At the DFT (PBEsol) level, Ni7Al (I4/mmm) shows a lowest zone-center optical phonon frequency (negative if imaginary) of 156.4 1/cm.
According to DFT (PBEsol), famatinite-type Cu3AsSe4 (+1.6% uniaxial strain along [001]) has a lowest zone-center optical phonon frequency (negative if imaginary) of 63.24 1/cm.